DFT results

Compound  System  Functional  Remark  ΔE‡, largest minimum-to-saddle rise [eV]  ΔE‡ relative to separated reactants [eV]  Reverse E<sub>a</sub>, largest rise from a local minimum to a saddle along the reverse path [eV]  Overall kinetic barrier (largest E<sub>later</sub> − E<sub>earlier</sub> over all pairs of states, counting desorption) [eV]
α-cristobalite SiO2(101) with 4.9 NH2 per nm²  reaction N-H* + MgCp2 → N-Mg(C5H5)* + CpH (first ligand exchange), 1.63 nm² cell  RPBE//r2SCAN+rVV10  r2SCAN+rVV10 missed its lab check on barriers; the surface is metastable, as it has a lower form  0.86  1.22  0.43  1.22